First-principles data

Formula, Space group, Case, Functional, Theoretical E_g [eV], experiment
Sr2GeO4 (strontium orthogermanate), #11, under an applied pressure of 4 GPa, GW (G0W0@r2SCAN), 6.3, -
AgLa5, #123, +3% equibiaxial strain in (110), HSE12s, 0.0, -
AuCoSr4, #123, -, HSEsol, 0.0, -
ordered Cs0.5Rb0.5LiS, #99, -, HSE, 3.7, -
RbTlPb2Cl6, R3, on the lattice of KTlPb2Cl6, HSE, 3.6, -
SrCaHg2Sn2, P3m1, -, HSE, 0.0, -
wolframite-type indium orthoniobate, -, under an applied pressure of 8 GPa, rev-vdW-DF2, 3.2, -
GaCu2Au4, #139, -, HSE, 0.0, -
Bi2Na2O2SSe, #99, -, r2SCAN+D3(BJ), 1.3, -
HfW2O8 (hafnium tungstate), #164, -1.6% equibiaxial strain in (0001), rVV10, 3.7, -
ordered Cd0.5Zn0.5Al2O4, #160, -, HSE, 4.2, -
MgBeSe2, #5, -, DD-RSH-CAM, 4.3, -
ordered Na0.75Li0.25Cl0.5I0.5, #5, -, HSE, 4.8, -
KLi2F3, I4/mmm, on the lattice of RbLi2F3, DD-r2SCANH, 13.0, -
Pb2SnBr6, R-3m, -, r2SCAN+rVV10, 2.3, -
Al2GaZr, #139, under an applied pressure of 15 GPa, WC, 0.0, -
B2NAs, #115, -, SCAN, 0.1, -
MoNb3S8, #160, -, r2SCAN+D3(BJ), 0.0, -
Zn4CuHf, #191, in the HfPdZn4 lattice, HSE, 0.0, -
D022 VPd3, I4/mmm, +2% biaxial strain in the (001) plane, optB88-vdW, 0.0, -
K2AsBr5, #5, in the K2SbBr5 lattice, HSE, 3.0, -
RhMo, #65, -, HSE, 0.0, "RhMo (phase not stated): band gap = 0 eV (a metal, no gap)"
WZ aluminium arsenide, -, under an applied pressure of 4 GPa, HSE03, 2.2, "AlAs (cubic, F-43m) at ambient pressure: band gap = 2.16 eV (indirect)"
ScZnS2, #166, -, HSE, 0.0, -